hybrid DFT (HSE06) gives a near-interface Si dangling bond (three N neighbours) with an extra S, SiO2 on Si3N4 (z = 6.8 Å into amorphous Si3N4, with z = 0 at interface 1) (remark: one site in one model; the site was built around H, so may be tight; a lower structure may be missing; the passivant also bonds to other atoms; not checked against measurements) a binding energy (positive if bound) relative to a free S atom (charge +1 before and after) of 2.12 eV, a binding energy (positive if bound) relative to a free S atom (charge -1 before and after) of 4.52 eV, a binding energy (positive if bound) relative to a free S atom (Fermi level at mid-gap of amorphous Si3N4) of 2.12 eV and a binding energy (positive if bound) relative to a free S atom (Fermi level at the CBM of amorphous Si3N4) of 7.26 eV.
DFT (r2SCAN) gives the oxygen-vacancy–sulfur complex near the interface of a-Al2O3-capped β-Ga2O3(-201) (z = 1.1 Å into amorphous Al2O3, with z = 0 at interface 1) (remark: one site in one model; a lower structure may be missing; the passivant doesn't stay bonded at the defect; includes a wider rearrangement of the stack; its depth differs with its charge; not checked against measurements) a binding energy (positive if bound) relative to a free S atom (Fermi level at the VBM of β-Ga2O3) of 5.80 eV.